{"formula": "Al(iPr-amd)Cl adsorbed on Al-terminated Ni2Al3(10-11)", "case": "iPr-amd: N,N'-diisopropylacetamidinate", "xc": "rev-vdW-DF2", "longest C-N bond length in the adsorbate [angstrom]": 1.57, "Al-Cl bond length of the adsorbed species [angstrom]": 2.17}
{"formula": "Ti(N(CH3)2)2Cl2 adsorbed on Al-terminated Al3Ti(110) precovered with 17.9 Ti per nm²", "case": "1.4 nm² cell", "xc": "rev-vdW-DF2", "remark": "the surface itself rearranges; the program warned about an electronic state; the layer rearranges into a lower form than its reference; it may split as it lands", "longest C-N bond length in the adsorbate [angstrom]": 1.48, "longest Ti-Cl bond length in the adsorbate [angstrom]": 2.58}
{"formula": "Ni(iPr-amd) adsorbed on Al-terminated NiAl(100)", "case": "iPr-amd: N,N'-diisopropylacetamidinate", "xc": "rev-vdW-DF2", "longest C-N bond length in the adsorbate [angstrom]": 1.52}
{"formula": "Ni(dmap)2 adsorbed on Ni/Si-terminated NiSi(111) precovered with 1.3 dmap per nm²", "case": "1.54 nm² cell, dmap: 1-dimethylamino-2-propoxide", "xc": "rev-vdW-DF2", "longest C-N bond length in the adsorbate [angstrom]": 1.50, "Ni-N bond length of the adsorbed species [angstrom]": 2.06}